Computed values

A sheet of MoReS4 [Pmmn] (1 layer) was studied in PBE (remark: doubtful: it includes the strain energy of another functional's geometry), where its ΔHf equals -0.6 eV/atom. Within RPBE, CSi3 [P21/m, No. 11] (remark: doubtful: it includes the strain energy of another functional's geometry) is found to have a ΔHf of 0.7 eV/atom. Within PBEsol, Ga2AlInAsSb3 [Cm, No. 8] is found to have a ΔHf of -0.1 eV/atom. Within SevenNet-l3i5 (machine-learned potential), Cs2CaHgF6 [Fm-3m, No. 225] is found to have a ΔHf of -2.8 eV/atom. A two-dimensional (2D) nanosheet of Pb3Si2C3 [P3m1, No. 156] (layer number N = 1) was studied in LDA, where its ΔHf equals 0.6 eV/atom. GeSiO4 [P21/c, No. 14] was studied in LAK (remark: doubtful: it includes the strain energy of another functional's geometry), where its ΔHf equals -2.3 eV/atom. Ni4SiGe3 [P21/m, No. 11] was studied in PBEsol, where its ΔHf equals -0.4 eV/atom. Within PBEsol, YTh3P8 [Pm, No. 6] is found to have a ΔHf of -1.1 eV/atom. Within PBEsol, Ti2ZnSi [Pmmm, No. 47] is found to have a ΔHf of -0.5 eV/atom. A two-dimensional (2D) nanosheet of BiSbS3 [C2/m, No. 12] (layer number N = 1) was studied in LDA, where its ΔHf equals -0.3 eV/atom. Te2S [C2, No. 5] was studied in MACE-MPA-0+D3(BJ) (machine-learned potential) (remark: doubtful: this method may have relaxed the cell to another structure than the given one), where its ΔHf equals 0.0 eV/atom. Within SevenNet-0 (machine-learned potential), Ag4GeCS6 [Cm, No. 8] is found to have a ΔHf of 0.0 eV/atom. Within r2SCAN, Cs3AgO [P63/mmc] is found to have a ΔHf of -0.7 eV/atom. Within PBE, HfTa2Si9C12 [P31m] is found to have a ΔHf of -0.1 eV/atom. Within LDA, a sheet of BiSbSeTe2 [Pm] (1 layer) is found to have a ΔHf of -0.1 eV/atom. spinel Y2CdSe4 [Fd-3m] was studied in r2SCAN (remark: doubtful: it includes the strain energy of another functional's geometry), where its ΔHf equals -1.8 eV/atom. Within AM05, TiVO4 [Pnc2, No. 30] (remark: doubtful: it includes the strain energy of another functional's geometry) is found to have a ΔHf of -2.6 eV/atom. L10 PtPd [P4/mmm, No. 123] was studied in PBE (remark: doubtful: it includes the strain energy of another functional's geometry), where its ΔHf equals 0.0 eV/atom. Within vdW-DF2, CuSnO2 [P4mm, No. 99] (remark: doubtful: it includes the strain energy of another functional's geometry) is found to have a ΔHf of -1.0 eV/atom. Within PET-OMat-S+D3(BJ) (machine-learned potential), a two-dimensional (2D) nanosheet of SnPt3S8 [P-3m1, No. 164] (layer number N = 1) is found to have a ΔHf of -0.4 eV/atom. NaCl-type thallium monoiodide was studied in PET-MAD-S 1.6 (machine-learned potential), where its ΔHf equals -0.9 eV/atom. Experimentally, TlI (Cmcm) has a formation enthalpy of -29.7 kcal/mol (298 K). GeSn5N8 [Pm] was studied in MACE-MPA-0 (machine-learned potential), where its ΔHf equals 0.2 eV/atom. Ga6AsP4N [P1, No. 1] was studied in PET-MAD-S 1.6 (machine-learned potential), where its ΔHf equals -0.4 eV/atom. Within PBE+D3(BJ), a sheet of ZrSn3S8 [P2/m] (1 layer) is found to have a ΔHf of -0.7 eV/atom.